H⁺ bound to O at the 180° (010) domain wall in orthorhombic Pca2_1 ZrO2, tetragonal motif maintained across the boundary, polar layers not offset, defect with charge +1 at (0.25, 0.25, 0.25) in the paraelectric parent cell, O site in 4-fold coordination, 54 Å² of boundary per defect, boundary motion via O ions shifting inside their own cation tetrahedra | LDA on r2SCAN+rVV10 geometries (remark: not checked against measurements; the proton changes its anion as the wall passes; a lower form on the path isn't counted; a well on the path isn't counted; uncorrected for its images' field, which can attract the wall; the defect changes its form as the wall passes) | barrier for the wall to step through the defect (easier direction) 0.657 eV | barrier for the wall to step through the defect (harder direction) 0.662 eV
F substituting for O at the 180° domain wall on (100) in tetragonal PbTiO3, epitaxially strained to SrTiO3 (a and b fixed), charge state q = +1, defect at fractional coordinates (0.5, 0.5, 0) of the non-polar parent cell, one defect per 65 Å² of wall, planar wall motion | LDA on r2SCAN+rVV10 geometries (remark: not checked against measurements; uncorrected for its images' field, which can attract the wall; may not be converged with the cell's length) | barrier for the wall to step through the defect (easier direction) 0.193 eV | barrier for the wall to step through the defect (harder direction) 0.194 eV | highest overall climb for the wall to pass the defect (easier direction) 0.516 eV | highest overall climb for the wall to pass the defect (harder direction) 0.516 eV
Fe replacing a host Li atom at the 180° domain wall lying in the (11-20) plane of ferroelectric LiNbO3 (R3c), Y-wall, charge state +2, defect site (0.25, 0.25, 0.25) in rhombohedral coordinates of the non-polar reference structure, 82 Å² wall area per defect | r2SCAN on r2SCAN+rVV10 geometries (remark: not checked against measurements; uncorrected for its images' field, which can attract the wall) | barrier for the wall to step through the defect (easier direction) 0.711 eV | barrier for the wall to step through the defect (harder direction) 0.786 eV | highest overall climb for the wall to pass the defect (easier direction) 0.790 eV | highest overall climb for the wall to pass the defect (harder direction) 0.819 eV
vacant O site at the 180° domain wall lying in the (010) plane of the polar o-phase (Pca2₁) of ZrO2, defect of charge +2 at the 4-coordinated O site (0.25, 0.25, 0.25) in paraelectric parent coordinates, one per 54 Å² of Pbca-like wall, tetragonal pattern inverted, polar layers unshifted, oxygen traversing the cation plane as the wall advances | r2SCAN+rVV10 (remark: not checked against measurements; uncorrected for its images' field, which can attract the wall) | barrier for the wall to step through the defect (easier direction) 1.095 eV | barrier for the wall to step through the defect (harder direction) 1.166 eV | highest overall climb for the wall to pass the defect (easier direction) 1.250 eV | highest overall climb for the wall to pass the defect (harder direction) 1.250 eV
Y(Zr) substitutional point defect at the 180° domain wall with (010) wall plane in FE orthorhombic Pca2_1 ZrO2, locally Pbca boundary, tetragonal motif reversed, polar layers not offset, defect with charge -1 at (0, 0, 0) in the paraelectric parent cell, 54 Å² of boundary per defect, boundary motion via O ions crossing the metal-atom plane | PBEsol on r2SCAN+rVV10 geometries (remark: not checked against measurements; uncorrected for its images' field, which can attract the wall) | barrier for the wall to step through the defect (easier direction) 0.718 eV | barrier for the wall to step through the defect (harder direction) 0.748 eV | highest overall climb for the wall to pass the defect (easier direction) 0.718 eV | highest overall climb for the wall to pass the defect (harder direction) 0.748 eV
Ge_Al at the 180° (11-20) domain wall in wurtzite AlN, (11-20) armchair IDB, defect in the +1 charge state, 107 Å² of wall per defect, wall constrained to stay flat while moving | LDA on r2SCAN+rVV10 geometries (remark: not checked against measurements; uncorrected for its images' field, which can attract the wall) | barrier for the wall to step through the defect (easier direction) 2.154 eV | barrier for the wall to step through the defect (harder direction) 2.154 eV | highest overall climb for the wall to pass the defect (easier direction) 2.234 eV | highest overall climb for the wall to pass the defect (harder direction) 2.234 eV
O_N at the 180° (21-30) domain wall in wurtzite AlN, IDB*-type domain wall, kink period 2½ cells, stepping by propagation of existing kinks, biaxially strained +4% normal to the polar direction, charge +1, one defect for every 83 Å² of wall | r2SCAN+rVV10 (remark: not checked against measurements; uncorrected for its images' field, which can attract the wall) | barrier for the wall to step through the defect (easier direction) 0.523 eV | barrier for the wall to step through the defect (harder direction) 0.523 eV | highest overall climb for the wall to pass the defect (easier direction) 0.766 eV | highest overall climb for the wall to pass the defect (harder direction) 0.810 eV
Zn in place of Al at the 180° domain wall on (21-30) in wurtzite AlN, an IDB* with a kink every 2½ cells, whose step moves those kinks, charge -1, one defect per 82 Å² of wall | LDA on r2SCAN+rVV10 geometries (remark: not checked against measurements; uncorrected for its images' field, which can attract the wall) | barrier for the wall to step through the defect (easier direction) 0.887 eV | barrier for the wall to step through the defect (harder direction) 0.892 eV | highest overall climb for the wall to pass the defect (easier direction) 1.098 eV | highest overall climb for the wall to pass the defect (harder direction) 1.132 eV
Mg in place of Al at the 180° domain wall on (10-10) in wurtzite AlN, the zigzag inversion boundary IDB*, charge -1, one defect per 93 Å² of wall, wall moving held flat | HSE06 on r2SCAN+rVV10 geometries (remark: not checked against measurements; uncorrected for its images' field, which can attract the wall) | barrier for the wall to step through the defect (easier direction) 2.981 eV | barrier for the wall to step through the defect (harder direction) 3.186 eV | highest overall climb for the wall to pass the defect (easier direction) 3.186 eV | highest overall climb for the wall to pass the defect (harder direction) 3.215 eV
Al in place of Hf paired with a vacancy of O at the 180° domain wall on (110) in polar orthorhombic (Pca21) HfO2, with the tetragonal pattern reversed and the polar layers in register, charge +1, defect at (0, 0, 0) and (0.25, -0.25, 0.25) of the non-polar parent's cell, 3-fold O site, one defect per 73 Å² of wall, wall moving with oxygen crossing the cation plane | PBEsol on r2SCAN+rVV10 geometries (remark: not checked against measurements; depends on the cell's width; an upper bound; uncorrected for its images' field, which can attract the wall) | barrier for the wall to step through the defect (easier direction) 0.207 eV | barrier for the wall to step through the defect (harder direction) 0.863 eV | highest overall climb for the wall to pass the defect (easier direction) 1.012 eV | highest overall climb for the wall to pass the defect (harder direction) 1.012 eV
Ge(Zr) substitutional point defect at the 180° domain wall with (010) wall plane in FE orthorhombic Pca2_1 ZrO2, locally Pbca boundary, tetragonal motif reversed, polar layers not offset, defect with charge 0 at (0, 0, 0) in the paraelectric parent cell, 54 Å² of boundary per defect, boundary motion via O ions crossing the metal-atom plane | r2SCAN on r2SCAN+rVV10 geometries (remark: not checked against measurements) | barrier for the wall to step through the defect (easier direction) 0.461 eV | barrier for the wall to step through the defect (harder direction) 0.914 eV | highest overall climb for the wall to pass the defect (easier direction) 1.145 eV | highest overall climb for the wall to pass the defect (harder direction) 1.146 eV | barrier for the same area of wall without the defect 0.688 eV
Ca in place of Al at the 180° domain wall on (11-20) in wurtzite AlN, the armchair inversion boundary, charge -1, one defect per 107 Å² of wall, wall moving held flat | r2SCAN on r2SCAN+rVV10 geometries (remark: not checked against measurements; uncorrected for its images' field, which can attract the wall) | barrier for the wall to step through the defect (easier direction) 1.865 eV | barrier for the wall to step through the defect (harder direction) 1.865 eV | highest overall climb for the wall to pass the defect (easier direction) 2.217 eV | highest overall climb for the wall to pass the defect (harder direction) 2.217 eV
a vacancy of O at the 180° domain wall on (010) in polar orthorhombic (Pca21) HfO2, with the tetragonal pattern reversed and the polar layers in register, which is locally Pbca, charge 0, defect at (0.25, 0.25, 0.25) of the non-polar parent's cell, 4-fold O site, one defect per 53 Å² of wall, wall moving with oxygen crossing the cation plane | r2SCAN+rVV10 (remark: not checked against measurements) | barrier for the wall to step through the defect (easier direction) 0.867 eV | barrier for the wall to step through the defect (harder direction) 0.868 eV | highest overall climb for the wall to pass the defect (easier direction) 0.868 eV | highest overall climb for the wall to pass the defect (harder direction) 0.874 eV | barrier for the same area of wall without the defect 0.826 eV
N(O) substitutional point defect at the 180° domain wall with (010) wall plane in FE orthorhombic Pca2_1 Hf0.5Zr0.5O2, with the tetragonal pattern reversed and the polar layers in register, which is locally Pbca, cations ordered in planes that alternate along c, at +1% biaxial strain across the polar axis, charge -1, defect at (0.25, 0.25, 0.25) of the non-polar parent's cell, 4-fold O site, one defect per 53 Å² of wall, wall moving with oxygen crossing the cation plane | PBEsol on r2SCAN+rVV10 geometries (remark: not checked against measurements; uncorrected for its images' field, which can attract the wall) | barrier for the wall to step through the defect (easier direction) 0.777 eV | barrier for the wall to step through the defect (harder direction) 0.787 eV | highest overall climb for the wall to pass the defect (easier direction) 0.833 eV | highest overall climb for the wall to pass the defect (harder direction) 0.855 eV
Y in place of Hf at the 180° domain wall on (010) in polar orthorhombic (Pca21) HfO2, with the tetragonal pattern reversed and the polar layers in register, which is locally Pbca, charge -1, defect at (0, 0, 0) of the non-polar parent's cell, one defect per 53 Å² of wall, wall moving with oxygen crossing the cation plane | PBEsol on r2SCAN+rVV10 geometries (remark: not checked against measurements; uncorrected for its images' field, which can attract the wall) | barrier for the wall to step through the defect (easier direction) 0.889 eV | barrier for the wall to step through the defect (harder direction) 0.928 eV | highest overall climb for the wall to pass the defect (easier direction) 0.889 eV | highest overall climb for the wall to pass the defect (harder direction) 0.928 eV
Nb in place of Hf at the 180° domain wall on (010) in polar orthorhombic (Pca21) HfO2, with the tetragonal pattern kept and the polar layers in register, charge +1, defect at (0, 0, 0) of the non-polar parent's cell, one defect per 53 Å² of wall, wall moving with oxygen staying in its cation tetrahedron | r2SCAN on r2SCAN+rVV10 geometries (remark: not checked against measurements; uncorrected for its images' field, which can attract the wall) | barrier for the wall to step through the defect (easier direction) 0.341 eV | barrier for the wall to step through the defect (harder direction) 0.393 eV | highest overall climb for the wall to pass the defect (easier direction) 0.525 eV | highest overall climb for the wall to pass the defect (harder direction) 0.525 eV
Ga_Al at the 180° (10-10) domain wall in wurtzite AlN, zigzag inversion domain wall IDB*, defect charge 0, one defect in every 185 Å² of wall plane, wall held planar throughout its motion | r2SCAN on r2SCAN+rVV10 geometries (remark: not checked against measurements) | barrier for the wall to step through the defect (easier direction) 6.056 eV | barrier for the wall to step through the defect (harder direction) 6.076 eV | highest overall climb for the wall to pass the defect (easier direction) 6.124 eV | highest overall climb for the wall to pass the defect (harder direction) 6.126 eV | barrier for the same area of wall without the defect 6.017 eV
Si_Al at the 180° (10-10) domain wall in wurtzite AlN, +4% in-plane (0001) biaxial strain, zigzag inversion domain wall IDB*, charge +1, wall coverage of one defect per 94 Å², sideways motion with the wall held flat | LDA on r2SCAN+rVV10 geometries (remark: not checked against measurements; uncorrected for its images' field, which can attract the wall) | barrier for the wall to step through the defect (easier direction) 2.263 eV | barrier for the wall to step through the defect (harder direction) 2.414 eV | highest overall climb for the wall to pass the defect (easier direction) 2.352 eV | highest overall climb for the wall to pass the defect (harder direction) 2.414 eV
a vacancy of N at the 180° domain wall on (21-30) in wurtzite GaN, an IDB* with a kink every 2½ cells, whose step moves those kinks, charge +1, one defect per 87 Å² of wall | r2SCAN on r2SCAN+rVV10 geometries (remark: not checked against measurements; uncorrected for its images' field, which can attract the wall) | barrier for the wall to step through the defect (easier direction) 0.729 eV | barrier for the wall to step through the defect (harder direction) 0.729 eV | highest overall climb for the wall to pass the defect (easier direction) 1.437 eV | highest overall climb for the wall to pass the defect (harder direction) 1.437 eV
Hf(Zr) substitutional point defect at the 180° domain wall with (110) wall plane in FE orthorhombic Pca2_1 Hf0.5Zr0.5O2, with the tetragonal pattern reversed and the polar layers in register, cations ordered in planes that alternate along c, charge 0, defect at (0.5, 0, 0.5) of the non-polar parent's cell, one defect per 74 Å² of wall, wall moving with oxygen crossing the cation plane | LDA on r2SCAN+rVV10 geometries (remark: not checked against measurements; depends on the cell's width) | barrier for the wall to step through the defect (easier direction) 0.224 eV | barrier for the wall to step through the defect (harder direction) 0.256 eV | highest overall climb for the wall to pass the defect (easier direction) 0.269 eV | highest overall climb for the wall to pass the defect (harder direction) 0.275 eV | barrier for the same area of wall without the defect 0.257 eV
Fe_Al at the 180° (11-20) domain wall in wurtzite AlN, (11-20) armchair IDB, defect in the 0 charge state, 107 Å² of wall per defect, wall constrained to stay flat while moving | r2SCAN+rVV10 (remark: not checked against measurements) | barrier for the wall to step through the defect (easier direction) 1.962 eV | barrier for the wall to step through the defect (harder direction) 1.962 eV | highest overall climb for the wall to pass the defect (easier direction) 2.130 eV | highest overall climb for the wall to pass the defect (harder direction) 2.130 eV | barrier for the same area of wall without the defect 2.042 eV
H in place of O at the 180° domain wall on (21-30) in wurtzite ZnO, an IDB* with a kink every 2½ cells, whose step moves those kinks, charge +1, one defect per 89 Å² of wall | HSE06 on r2SCAN+rVV10 geometries (remark: not checked against measurements; uncorrected for its images' field, which can attract the wall) | barrier for the wall to step through the defect (easier direction) 0.305 eV | barrier for the wall to step through the defect (harder direction) 0.305 eV | highest overall climb for the wall to pass the defect (easier direction) 0.716 eV | highest overall climb for the wall to pass the defect (harder direction) 0.742 eV
Sc in place of Al at the 180° domain wall on (10-10) in wurtzite AlN, the zigzag inversion boundary IDB*, charge 0, one defect per 185 Å² of wall, wall moving held flat | HSE06 on r2SCAN+rVV10 geometries (remark: not checked against measurements) | barrier for the wall to step through the defect (easier direction) 5.831 eV | barrier for the wall to step through the defect (harder direction) 5.959 eV | highest overall climb for the wall to pass the defect (easier direction) 6.037 eV | highest overall climb for the wall to pass the defect (harder direction) 6.037 eV | barrier for the same area of wall without the defect 5.947 eV
La(Zr) substitutional point defect at the 180° domain wall with (010) wall plane in FE orthorhombic Pca2_1 ZrO2, locally Pbca boundary, tetragonal motif reversed, polar layers not offset, defect with charge -1 at (0, 0, 0) in the paraelectric parent cell, 54 Å² of boundary per defect, boundary motion via O ions crossing the metal-atom plane | r2SCAN on r2SCAN+rVV10 geometries (remark: not checked against measurements; uncorrected for its images' field, which can attract the wall) | barrier for the wall to step through the defect (easier direction) 0.709 eV | barrier for the wall to step through the defect (harder direction) 0.781 eV | highest overall climb for the wall to pass the defect (easier direction) 0.772 eV | highest overall climb for the wall to pass the defect (harder direction) 0.850 eV